{"compound": "Ga3Al2P2Sb3", "space_group": "R3m", "method": "DFT (r2SCAN)", "ΔEf [eV atom⁻¹]": -0.3}
{"compound": "Co8N", "space_group": "Fm-3m", "system": "+1.5% shear strain between [001] and [110]", "method": "SevenNet-0 (machine-learned potential)", "remark": "without LO-TO splitting", "top zone-centre optical mode [cm⁻¹]": 472}